Calculated properties

Q: What does PBE0+D3(BJ) give for rhombohedral InGa2AlAs4 [R3m]?
A: The calculated energy band gap is 1.39 eV.

Task: estimate the DFT (LDA) result for monoclinic zirconium tetrachloride [P2/c] (-4.5% uniaxial strain parallel to [010]).
Answer: calculated lowest direct band-gap energy E_dir 3.329 eV

Task: estimate the DFT-PBEsol result for orthorhombic ScGa2N3 [Imm2].
Answer: min. optical phonon freq. at Γ (imag. as negative) 162.0 1/cm, mean electronic dielectric constant ε∞ 6.417 and direction-averaged n(0) 2.533

Task: estimate the DFT-PBE result for cubic boron arsenide ((001) plane strained biaxially by -1.6%).
Answer: strain-induced change in total energy 7.052 meV/atom and average in-plane normal stress (+ tensile, − compressive) -5.101 GPa

Task: estimate the MEAM (force field) result for orthorhombic MnFe2 [Fmmm].
Answer: G_Hill 74.23 GPa, VRH Young's modulus 193.1 GPa, Poisson's ratio (Voigt–Reuss–Hill average) 0.301, polycrystalline P-wave velocity 5.797 km s⁻¹, polycrystalline transverse sound velocity 3.094 km s⁻¹ and Debye characteristic temperature from elastic data 450.8 K

Task: estimate the DFT-r2SCAN result for rhombohedral CoPd [R-3m] (pressurized to 3 GPa).
Answer: net magnetic moment μ 1.10 μB per atom
As measured, CoPd (phase not stated) at ambient pressure has a saturation moment per atom of 1.16 μB.

Task: estimate the PBEsol+D3 result for K2CdF2I2 [P4/mmm].
Answer: calculated lowest direct band-gap energy E_dir 2.632 eV

Task: estimate the MACE-MPA-0 (machine-learned potential) result for tetragonal CdHgS2 [P-4m2] (+2% uniaxial strain parallel to [110]).
Answer: strain-induced change in total energy 0.740 meV/atom and stress along the uniaxial loading direction (positive for tension) 0.459 GPa